Simulation summary

formula & symmetry & case & method & remark & result \\
\hline
Σ51 (117)[1-10] symmetric tilt grain boundary in diamond-cubic C & - & - & HSE06 & not checked against measurements; a lower structure may exist; may not be converged & work of separation, W$_{sep}$ 7.38 J/m^2 \\
amorphous oxide of In and Ga in the atomic ratio 1:5 & - & In atom (neighbours O at 2.00, 2.08, 2.08, 2.09 and 2.64 Å; nearest metal Ga at 3.10 Å; 6.16 Å from the defect) at an O vacancy (charge +1; the missing O was bonded to 3 Ga; nearest metals Ga at 1.7 Å, Ga at 2.7 Å, Ga at 2.7 Å, Ga at 3.2 Å and Ga at 3.3 Å) & LAK on r²SCAN geometries & not checked against measurements; a learned potential made the glass; the isotropic part lacks core polarization; this form is never the stable one in HSE06 & Fermi contact term for ¹¹⁵In 28.4 MHz; principal hyperfine parameter A$_{ii}$ of ¹¹⁵In (smallest in magnitude) 28.2 MHz; principal ¹¹⁵In hyperfine coupling constant of intermediate magnitude 28.5 MHz; ¹¹⁵In A-tensor principal value (largest by absolute value) 28.7 MHz \\
gaseous BH(OH2) & - & name: aquahydridoboron & r²SCAN-D4//ωB97X-D3(BJ) & not checked against measurements; a structure keeps a stray imaginary mode; the neutral has a lower form; more diffuse functions might bind the anion more & AEA (anion consists of loosely bound fragments) 3.96 eV \\
reaction cyclo[C(CH2CH3)CH2CH2CHCH]* → EtCpH* + H* on Si-terminated CoSi2(111) & - & EtCpH: 1-ethylcyclopentadiene & rev-vdW-DF2 & - & length of the breaking C-H bond in the transition state 1.72 Å; ν$_{imag}$ of the transition state (magnitude, slab frozen) 434 cm⁻¹; net charge on the adsorbate at the saddle point (Bader partitioning) -0.26 e; zero-point energy correction to the forward activation energy -0.19 eV \\
amorphous InGaZnO$_4$ & - & Zn atom (bonded to 4 O; 3.89 Å from the defect) at an O vacancy holding one H (charge +1; as H on metal; the missing O was bonded to 2 In, 1 Ga and 1 Zn; nearest metals Ga at 2.0 Å, In at 2.3 Å, Zn at 2.3 Å, In at 2.4 Å and Zn at 3.3 Å) & r2SCAN & such values missed their lab check; a learned potential made the glass; the sign means little, as η is near 1 & ⁶⁷Zn quadrupolar coupling constant C_Q -21.9 MHz; η$_Q$ 0.90 \\
amorphous In-Ga-Zn oxide (In:Ga:Zn = 3:2:1) & - & O atom (bonded to 3 Ga; 1.75 Å from the defect) at interstitial H (charge +1; as a hydroxyl; nearest metals In at 2.4 Å, In at 2.6 Å, Ga at 2.6 Å, Ga at 2.6 Å and Zn at 2.7 Å) & r2SCAN & not checked against measurements; a learned potential made the glass; without the cell's charged background, about 0.2 eV higher per unit of positive charge; with the core hole its sign may differ & initial-state O 1s core-level binding energy shift relative to the O average in the defect-free film 0.65 eV; initial-state O 1s core-level binding energy shift relative to the same atom in the defect-free structure 0.20 eV \\
Hf(OEt)4 adsorbed on W(110), with half a layer of O in threefold hollows (2×1) & - & coverage 0.59 × 10¹⁴ cm⁻², molecular state & vdW-DF2 & - & min. d(Hf–O), adsorbate Hf to surface O 2.19 Å \\
α-quartz SiO2(0001) with 9.7 geminal silanols per nm² & - & etch step (*O)2SiF2 + HCl(g) + H2O(g) → (*O)SiClF2 + *OH + H2O(g) (HCl breaking the Si-O back bond, with H2O as the proton's relay), 1.44 nm² cell & HSE06-D3(BJ)//r²SCAN+rVV10 & r2SCAN+rVV10 missed its lab check on barriers; a higher saddle may lie on the way; the saddle covers only a later part of the step; the saddle covers only part of the step & E(TS) − E(adsorbed products) 0.52 eV \\
gaseous SiFI2 & - & name: fluorodiiodosilyl radical & ωB97M-V//ωB97X-D3(BJ) & - & E(cation//cation) − E(cation//neutral) -1.03 eV; energy of the optimised anion relative to the vertically formed anion -0.97 eV \\
gas-phase ion-pair formation e⁻ + SiF4(py) → SiF3(py)⁺ + F⁻ + e⁻ & - & py: pyridine & r²SCAN-D4//ωB97X-D3(BJ) & not checked against measurements & thermodynamic energy threshold E$_{thr}$ at 0 K 8.19 eV \\
isolated neutral S–Rh atom pair & - & lowest-energy state found, with respect to the isolated atoms & scalar-relativistic Hartree-Fock & not checked against measurements & interaction energy at a separation of 1.2 Å 38.87 eV; interaction energy at a separation of 1.3 Å 24.12 eV; interaction energy at a separation of 1.4 Å 14.87 eV; interaction energy at a separation of 1.5 Å 8.969 eV; interaction energy at a separation of 1.6 Å 5.193 eV; interaction energy at a separation of 1.8 Å 1.290 eV \\
rutile TiO$_2$ with 2 Ti replaced by Al and 1 oxygen vacancy in a supercell of 16 formula units & - & lowest arrangement found, (110) film strained 50% of the way to the lattice of SnO2, space group Cm, the ideal rutile cell's axes a ≤ b, single domain at 0 K and fixed strain & LDA & the same calculation in r2SCAN+rVV10 missed its lab check; the rutile cell can't hold a distortion that may lower it; for one orientation of the dopants; the cell is polar, so this may be a frozen ferroelectric's response; undoped rutile TiO2 comes out much too soft & out-of-plane differential permittivity averaged over fields from −1 to +1 MV/cm 41.4; field-induced polarization perpendicular to the film at 1 MV/cm, for the stiffer field polarity 3.55 μC/cm2; energy-storage density W at 1 MV/cm normal to the film in the stiffer sense 1.76 J/cm³ \\
NHNH* → 2 NH* on Mo(110) & - & - & RPBE//rev-vdW-DF2 & - & activation energy from the adsorbed reactant 0.23 eV; E$_a$,app (from the gas-phase reactant) -2.53 eV \\
a free-standing (001) film of 6 cation layers cut from monoclinic (P21/c) HfO2 & - & with 2 H2O taken up on each face per 26 Å² cell & one-shot HSE06 on r²SCAN+rVV10 orbitals and geometries & this method missed its lab check; sensitive to the arrangement of H; the k-mesh can miss a band edge & IP (bulk VBM, average of both sides) 7.01 eV \\
bare Ru(0001) surface & - & ordered monolayer of the carboxylic acid C9H18O2 (R-COOH → RCOO* + ½ H2, R = octyl) & rev-vdW-DF2 & not checked against measurements; a small difference, which magnifies errors & energy change per molecule added on taking the packing density from 3.97 to 4.54 per nm² (negative if energy is released) -2.5 eV; energy change per molecule added on taking the packing density from 4.54 to 5.29 per nm² (negative if energy is released) -1.2 eV \\
aqueous [Bi(C2H3N3)(OH)(H2O)4]²⁺ & - & pentagonal pyramidal, singlet, ligand bound by 1 ring N, protonated at ring N; ligand, in any protonation state: 1,2,4-triazole & ωB97M-V/SMD//B3LYP-D4 with no outer waters & - & orbital energy of the HOMO -10.704 eV; LUMO energy (may be a diffuse state) 0.553 eV; ΔE$_{solv}$ (continuum model) -860.5 kJ mol⁻¹; total dipole moment (COM origin) 8.51 D \\
the aqueous cleavage of the Si-N bond of Si(NH2)2F-NHSiH3 (a cluster model of silicon nitride) by water (helped by NH3) & - & 3 further explicit waters, etchant at 1 mol/L, associative path & ωB97M-V/C-PCM//B3LYP-D4 & this method missed its lab check; probably overstates the barrier, as another protonated group would leave first; another path, with a much lower barrier, may be taken instead; ωB97M-V's Si-N barriers are far below those from measured etch rates & Gibbs free energy of activation ΔG‡ at 25 °C for the greatest climb from the reactants or any previously reached minimum 60.5 kJ mol⁻¹; log10 of the per-bond transition state theory rate in s⁻¹ at 25 °C in 1 M etchant 2.2 \\
copper (Cu) & - & - & RPBE & - & relative change in optimized cell volume vs. vdW-DF2-B86R (rev-vdW-DF2) 5.5 % \\
one Ag atom on free-standing monolayer 1H-MoS2 with two S vacancies, one in each face and as close as they can be, at 6% biaxial tension & - & - & rev-vdW-DF2 on r²SCAN+rVV10 geometries & not checked against measurements; leaving the opening costs more & activation energy for penetration of the sheet from the site where it lands 1.30 eV \\
elementary step Al(CH$_3$)$_2$Cl$_2$* + TiCl$_3$* → Ti(CH$_3$)Cl$_3$* + Al(CH$_3$)Cl$_2$* on the Al-terminated (110) surface of γ-TiAl & - & - & harmonic transition-state theory on rev-vdW-DF2 & this method missed its lab check on barriers; the saddle is only one stage's, and another may be higher; DFT didn't follow the whole path; the saddle is mainly another motion than the bond's breaking & log10 of the site-normalized forward rate constant in s⁻¹ at unit coverages, 200 °C 3.8; log10 of the site-normalized forward rate constant in s⁻¹ at unit coverages, 300 °C 5.1; log10 of the site-normalized forward rate constant in s⁻¹ at unit coverages, 400 °C 5.9; 300 °C reverse rate constant per site at unit coverages, log10(k/s⁻¹) 1.2 \\
the aqueous conversion of [MoCl3(OH)2(H2O)]⁻ (octahedral, triplet) to [MoOCl3(H2O)2]⁻ (octahedral, singlet) & - & balanced by liquid water & PBE0-D3(BJ)/SMD//B3LYP-D4 with no outer waters & not checked against measurements & ΔG° at 25 °C 28.1 kJ mol⁻¹ \\
α-silicon nitride & P31c & H$_\text{i}$, μ$_i$ = μ$_i$(pure element) for every species & r²SCAN with HSE06 band edges & a lower state may be missing; not checked against measurements & defect formation energy at mid-gap 1.09 eV; equilibrium charge state for a mid-gap Fermi level 1 e \\
bare TiN(100) & - & N atom (bonded to 2 N, and to Ti of the surface) of intact adsorbed benzotriazole, coverage 0.86 per nm² & r²SCAN ΔSCF on r²SCAN+rVV10 geometries & not checked against measurements & core-level N 1s binding-energy shift (relative to N bonded to 2 N in gaseous benzotriazole, after adding the adsorbate-free surface's work function) -3.78 eV; initial-state part of the N 1s shift (relative to N bonded to 2 N in gaseous benzotriazole, after adding the adsorbate-free surface's work function) -0.06 eV; final-state (screening) part of the N 1s shift (relative to N bonded to 2 N in gaseous benzotriazole, after adding the adsorbate-free surface's work function) -3.72 eV \\
shandite-type Sn$_2$Ni$_3$S$_2$ & - & structure optimized with r2SCAN & r²SCAN + spin-orbit coupling + Boltzmann transport with a constant mean free path & the same calculation in r2SCAN missed its lab check & weak-field ordinary Hall coefficient at 295 K with the magnetic field along the a axis -1.21 ×10⁻¹⁰ m³/C; low-field ordinary R$_H$ (295 K, H ∥ c) -3.44 ×10⁻¹⁰ m³/C; low-field ordinary Hall constant at 295 K, averaged over field directions (positive if hole-like) -1.96 ×10⁻¹⁰ m³/C \\
homogeneous gas reaction NbF$_5$ + CH$_3$ → NbF$_4$ + CH$_3$F (abstraction route) & - & - & r²SCAN-D4//ωB97X-D3(BJ) & the same calculation in ωB97M-V missed its lab check on transition metals' reaction enthalpies & molar reaction enthalpy Δ$_r$H at T = 298 K 95.2 kJ mol⁻¹ \\
Si–O bond-breaking reaction in aqueous HF etching of As-doped oxide, modeled by the Si(OH)$_3$-OAs(OH)$_2$ cluster & - & extra explicit waters: 3, etchant: 1 M, mechanism: associative & ωB97M-V/SMD//B3LYP-D4 & this method missed its lab check & Gibbs free energy of activation ΔG‡ at 25 °C for the greatest climb from the reactants or any previously reached minimum 48.5 kJ mol⁻¹; log10 of the per-bond transition state theory rate in s⁻¹ at 25 °C in 1 M etchant 4.3; base-10 logarithm of the second-order rate constant per bond in L/(mol·s) from the Eyring equation at 25 °C and infinite dilution 4.3 \\
hydrolytic cleavage of the silicon–oxygen bond of the SiO$_2$ model compound Si(OH)$_3$-OSiH$_3$ by H2O in an aqueous medium & - & neat H₂O, associative path, 6 added explicit H₂O & ωB97M-V/SMD//B3LYP-D4 & this method missed its lab check & reactant-complex free energy at 25 °C, referenced to the free reactants 9.3 kJ mol⁻¹; G(first intermediate, adduct) − G(separated reactants) at 25 °C 78.0 kJ mol⁻¹; G(INT2, adduct) − G(separated reactants) at 25 °C 71.6 kJ mol⁻¹; G(product complex) − G(separated reactants) at 25 °C 23.7 kJ mol⁻¹ \\
Ta2Be & I4/mcm & - & r²SCAN + spin-orbit coupling & not checked against measurements & S$_F$, summed over both spins 25.0 Å⁻²; ⟨v$_F$⟩ 4.21 ×10⁵ m/s; DOS at E$_F$ 0.590 states/(eV atom) \\
process PF$_2$Br(g) + e⁻ → PFBr(g) + F⁺(g) + 2e⁻ & - & - & CCSD(T)//ωB97X-D3(BJ) & not checked against measurements & thermodynamic energy threshold E$_{thr}$ at 0 K 22.57 eV \\
germanium (Ge) & Fd$\bar{3}$m & interstitial Ni at the (111) extrinsic stacking fault, q = 0, with respect to the lowest-energy site in the bulk & HSE06 on r²SCAN geometries (VASP) & not checked against measurements & relative energy of the site adjacent to 6 germanium atoms at a distance of 1.6 Å from the middle of the fault -0.089 eV; relative energy of the site adjacent to 6 germanium atoms at a distance of 3.3 Å from the middle of the fault -0.111 eV \\
amorphous Ga-Zn oxide (Ga:Zn = 1:1) & - & O atom (neighbours Ga at 1.83 Å (which has 3 O), Ga at 1.87 Å (4 O), Zn at 2.04 Å (4 O); 1.96 Å from the defect) at an O vacancy holding one H (charge 0; as H on metal; the missing O was bonded to 2 Ga and 1 Zn; nearest metals Zn at 1.9 Å, Ga at 1.9 Å, Ga at 2.3 Å, Zn at 3.3 Å and Ga at 3.3 Å) & LAK on r²SCAN geometries & a learned potential made the glass; this form is never the stable one in HSE06 & integrated s spin density within the atom's PAW sphere 0.006 electrons; n$_p$↑ − n$_p$↓ within the atomic PAW sphere 0.080 electrons \\
Rh self-diffusion along the coincidence interface of Rh(111) with N-terminated TiN(111) & - & surface cell ratio 16:13, misorientation 13.9°, ε1 = -0.4% and ε2 = -0.4% in TiN & PBEsol & the same calculation in r2SCAN missed its lab check; an idealized interface & formation energy of a Rh vacancy, E$_f$^vac 0.65 eV; E^f$_{SIA}$ (Rh) 4.26 eV \\